Computed values

| Formula | Space group | Case | Method | Remark | Result |
|---|---|---|---|---|---|
| orthorhombic silicon(IV) oxide (SiO2) | Pna2_1 | +1.5% uniaxial deformation along [001] | GGA-PBE | doubtful | hole mass (harmonic mean over directions) 3.140 m_e |
| AlB3N4 | P-6m2 | at 4 GPa | rev-vdW-DF2 | - | hole mass (harmonic mean over directions) 1.259 m_e |
| monoclinic Pb4Se3Te | C2/m | - | GGA-PBE | doubtful: the gap is so narrow that the bands may be inverted | hole mass (harmonic mean over directions) 0.083 m_e |
| monoclinic zinc metavanadate (ZnV2O6) | C2 | - | GGA-PBE | doubtful: this method may have relaxed the cell to another structure than the given one | hole mass (harmonic mean over directions) 2.295 m_e |
| rhombohedral InSc4Y2N7 | R3m | under biaxial strain of +3% in the (11-20) plane, other dimensions fixed | GGA-PBE | - | hole mass (harmonic mean over directions) 0.429 m_e; energy relative to the unstrained cell 28.76 meV/atom; mean in-plane stress, positive in tension 11.52 GPa |
| orthorhombic TaBiPb2O6 | Amm2 | sheared by +2.25% between the [001] and [100] axes | DFT-LDA | - | hole mass (harmonic mean over directions) 0.591 m_e; energy relative to the unstrained cell -0.271 meV/atom; shear stress -0.198 GPa |
| wurtzite boron monophosphide | - | (0001) in-plane biaxial strain of +0.5% | GFN1-xTB (tight binding) | - | hole mass (harmonic mean over directions) 0.289 m_e; energy relative to the unstrained cell 0.786 meV/atom; mean in-plane stress, positive in tension 2.088 GPa |
| rhombohedral AlGaO3 | R3c | - | DFT-LDA | - | hole mass (harmonic mean over directions) 1.447 m_e |
| BaSr2Cl6 | P-6 | -3% biaxial strain in the (0001) plane | GGA-PBEsol | doubtful | hole mass (harmonic mean over directions) 1.190 m_e |
| 6H-barium metatitanate | - | +2% uniaxial deformation along [0001] | GGA-PBE | - | hole mass (harmonic mean over directions) 5.058 m_e; energy relative to the unstrained cell 4.200 meV/atom; uniaxial stress, positive in tension 4.955 GPa |
| monoclinic AlBi3O6 | Cm | - | GGA-PBE | doubtful | hole mass (harmonic mean over directions) 0.902 m_e |
| Hf2Zr3O10 | I4/mmm | +1% biaxial strain in the (001) plane | GGA-PBEsol | - | hole mass (harmonic mean over directions) 0.698 m_e; energy relative to the unstrained cell 3.873 meV/atom; mean in-plane stress, positive in tension 6.125 GPa |
| GaAlSb2 | P-4m2 | - | GGA-PBE | - | hole mass (harmonic mean over directions) 0.067 m_e |
| trigonal Al2GaInP4 | P3m1 | - | GGA-PBE | - | hole mass (harmonic mean over directions) 0.338 m_e |
| orthorhombic Zn2Cd2Se3Te | Pmm2 | - | GLLB-SC | doubtful | hole mass (harmonic mean over directions) 0.242 m_e |
| monoclinic Al2In2YN5 | Cm | - | GGA-PBE | - | hole mass (harmonic mean over directions) 1.564 m_e |
| Zr2SSe3 | - | sheet | GGA-PBEsol | doubtful | hole mass (harmonic mean over directions) 1.307 m_e |
| monoclinic Al4PAs2Sb | Pm | +2.4% uniaxial deformation along [001] | LAK | doubtful | hole mass (harmonic mean over directions) 0.386 m_e |
| cubic Y2O3 | Ia-3 | -3% biaxial strain in the (001) plane | GGA-PBEsol | doubtful | hole mass (harmonic mean over directions) 1.823 m_e |
| tetragonal HfAl2BaO6 | I-42m | - | GGA-PBEsol | - | hole mass (harmonic mean over directions) 0.967 m_e |
| BiAlO3 | R3m | +3% biaxial strain in the (0001) plane | PBE+D3(BJ) | - | hole mass (harmonic mean over directions) 1.413 m_e; energy relative to the unstrained cell 20.86 meV/atom; mean in-plane stress, positive in tension 9.726 GPa |
| orthorhombic Zn3Cd2Mg3Te8 | Cmm2 | - | r2SCAN meta-GGA | - | hole mass (harmonic mean over directions) 0.322 m_e |
| rhombohedral HfSrO2 | R3m | - | GGA-PBEsol | doubtful | hole mass (harmonic mean over directions) 1.507 m_e |
| monoclinic MoW3O12 | Cm | -1.2% uniaxial deformation along [100] | r2SCAN meta-GGA | doubtful | hole mass (harmonic mean over directions) 1.647 m_e |